Simulation summary

* ZnCdTeSe in Cc: r2SCAN+rVV10 and r2SCAN elastic constant C46 -0.1 GPa